hexagonal AlHf2Re3(0001) surface (P63/mmc)
functional: r2SCAN meta-GGA
remark: on (0001), O next to Hf, H to Al and Hf
r2SCAN activation energy for dissociation of adsorbed H2O: 0.32 eV
TS energy for H2O bond scission calculated with the r2SCAN meta-GGA: -0.9 eV
final-state energy for H2O dissociation onto adjacent sites (r2SCAN): -2.51 eV

AgW2Se2S2I (Pc)
functional: r²SCAN+rVV10
D_calc: 7.37 g/cm³
formation energy with respect to competing phases: 26 meV/atom
cohesive energy of the solid: 4.74 eV per atom

tetragonal SeZr(110) surface (I41md)
functional: r²SCAN+rVV10
specific surface energy: 1.65 J/m²

tetragonal Li2Mg3P4Sn (P-42m)
functional: the study of doping limits (r²SCAN, against HSE06's band edges)
depth of the n-type pinning level below the bottom of the conduction band: 0.18 eV
p-type doping limit relative to the valence band maximum: 1.25 eV
lower of the n-type and p-type doping limits: 0.18 eV

Ba2(PO4)I (P21/c)
functional: HSE06 hybrid DFT
theoretical E_gap: 5.51 eV

Co2Cr3O12 (Pbcn)
functional: r2SCAN meta-GGA
G-modulus: 64 GPa
Young's modulus: 154 GPa

Li4SrO (Pmmm), (101) surface
functional: r2SCAN meta-GGA
workfunction: 2.62 eV

Sb2SiO5 (P21), (001) surface
functional: r2SCAN meta-GGA
specific surface energy: 0.04 J/m²